AlVO₂(BO₃) [Cmc2₁]
functional: r²SCAN+U
formation energy from the elements: -2.7 eV per atom

PdGaS₃ [P2/m]
functional: r²SCAN+rVV10
formation energy from the elements: -0.6 eV per atom

Sb₂SiTe₅ [P-3]
functional: r²SCAN+rVV10
formation energy from the elements: -0.1 eV per atom

HoMgPS [Pnma], treated as non-magnetic
functional: r²SCAN+rVV10
formation energy from the elements: -1.7 eV per atom

FeScTaO₅ [P2₁]
functional: r²SCAN+U
formation energy from the elements: -3.0 eV per atom

InAlO₃ [P6₃/mmc]
functional: r²SCAN+rVV10
formation energy from the elements: -2.6 eV per atom

Mg₂SnPBr₃ [P2₁/m]
functional: r²SCAN+rVV10
formation energy from the elements: -1.1 eV per atom

Ag₂Be₂SnS₅ [P1]
functional: r²SCAN+rVV10
formation energy from the elements: -0.6 eV per atom

Hf₂Se₅ [P2₁/m]
functional: r²SCAN
formation energy from the elements: -1.3 eV per atom

Sr₃Nb₂O₈ [C2/m], treated as non-magnetic
functional: r²SCANh
formation energy from the elements: -3.1 eV per atom

Mn4Pd3Zn [Pmmm]
functional: r²SCAN
formation energy from the elements: -0.4 eV per atom

Ir3BSb [P-1]
functional: r²SCAN+rVV10
formation energy from the elements: -0.1 eV per atom